Computed values

Compound, Symmetry, System, Functional, Surface energy σ [J/m2]
Sr2Ta2O7 (strontium pyrotantalate), "Cmcm, orthorhombic", (010) facet, DFT-r2SCAN, 0.55